Simulation summary

HSE run on PtRh (R3̄m) finished: theoretical band gap = 0.00 eV